Computed values

Task: estimate the DFT (r2SCAN) result for the (101) surface of La5Si4 (space group P41212).
Answer: work function 3.34 eV

Q: What does DFT (r2SCAN) give for L12 AlZr3?
A: The formation energy is -0.31 eV per atom.

Q: What does hybrid DFT (HSE06) give for monoclinic Cu8O16PdSr7 (space group C2/m, no. 12)?
A: The theoretical band gap is 2.14 eV.

Task: estimate the DFT (r2SCAN) result for the orthorhombic CrIr4V3(111) surface (space group Cmmm, no. 65).
Answer: work function 4.45 eV

Q: What does r²SCAN+rVV10 give for the (30-31) surface of LuPt2Cu3 (space group P6/mmm)?
A: The work function is 4.25 eV.

Task: estimate the r²SCAN+U result for perovskite-type CdO3V.
Answer: bulk modulus 200 GPa

Q: What does DFT (r2SCAN) give for orthorhombic Mg4NiSn (space group Immm, no. 71)?
A: The formation energy is -0.15 eV per atom.

Q: What does DD-r²SCANH with spin-orbit coupling give for orthorhombic BrCa2O4V (space group Pbcm, no. 57)?
A: The theoretical band gap is 5.35 eV.

Task: estimate the DFT (r2SCAN) result for orthorhombic As3Co2Mn3Rh (space group Amm2, no. 38).
Answer: volume 13.8 Å³ per atom

Task: estimate the DFT (r2SCAN) result for the (312) surface of C16 Zr2Ni (space group I4/mcm) (no spin).
Answer: surface energy 1.91 J/m²

Q: What does DFT (r2SCAN) give for hexagonal B4NaRh6 (space group P6/mmm, no. 191)?
A: The volume is 13.7 Å³ per atom.

Task: estimate the DFT (r2SCAN) result for orthorhombic AlB4CrMn2 (space group Pmmm, no. 47).
Answer: volume 9.0 Å³ per atom

Task: estimate the DFT (r2SCAN) result for the tetragonal Au5Cu2In(112) surface (space group I4/mmm, no. 139).
Answer: work function 4.64 eV

Q: What does DFT (r2SCAN) give for interstitial Be (Be_i) in orthorhombic Mo4N3 (space group Imm2, no. 44)?
A: The binding energy of one added Be atom is -2.16 eV, the volume that one added Be atom takes up is 7.6 Å³ and the change of the cell's net moment with one Be atom added is 0.00 μB.

Task: estimate the r²SCAN+rVV10 result for NbV2P (space group Cmcm).
Answer: shear modulus 116 GPa and Young's modulus 296 GPa

Q: What does DFT (r2SCAN) give for tetragonal AlCuZr4 (space group I422, no. 97)?
A: The bulk modulus is 109 GPa.

Q: What does r²SCAN+rVV10 give for rhombohedral CrS8Zr3 (space group R-3m, no. 166)?
A: The volume is 22.0 Å³ per atom.

Task: estimate the hybrid DFT (HSE06) result for Er3InS6 (space group Cmc21) (remark: 4f levels left out).
Answer: theoretical least direct gap 3.18 eV and theoretical band gap with spin-orbit coupling 2.97 eV

Q: What does r²SCAN+rVV10 give for cubic CdSe4Zn3 (space group P-43m, no. 215)?
A: The elongation of the equilibrium shape is 1, the flatness of the equilibrium shape is 1, the share of the equilibrium shape on its main form of face is 96 %, the mean surface energy of the equilibrium shape is 0.527 J/m², the formation energy of a 5 nm particle is -0.687 eV per atom and the sphericity of the equilibrium shape is 0.92.

Task: estimate the DFT (r2SCAN) result for monoclinic C4Nb4Ti (space group C2, no. 5).
Answer: formation energy -0.73 eV per atom

Q: What does r²SCAN+rVV10 give for the monoclinic AgAlP2Se6(001) surface (space group C2, no. 5)?
A: The ionization energy is 5.60 eV.

Q: What does DFT (r2SCAN) give for tetragonal AlCo8 (space group I4/mmm, no. 139)?
A: The shear modulus is 92 GPa and the Young's modulus is 239 GPa.

Q: What does DFT (r2SCAN) give for the hexagonal AlScY(0001) surface (space group P6_3/mmc, no. 194)?
A: The surface energy is 1.25 J/m².

Q: What does DFT (r2SCAN) give for triclinic Al4Cu8In4STe15 (space group P1, no. 1)?
A: The volume is 28.2 Å³ per atom.